La$_{2}$Ni$_{6}$Zn$_{11}$ (No. 166) by DFT (r2SCAN) => V/N 15 A^3/atom